gaseous InH2, name: indium dihydride by PBE0-D3(BJ)//ωB97X-D3(BJ) (remark: not checked against measurements) => ionization energy without geometry relaxation 7.65 eV, IP_ad 6.71 eV, vertical electron affinity EA_v 0.88 eV, adiabatic electron affinity 1.32 eV, anion vertical detachment energy 1.61 eV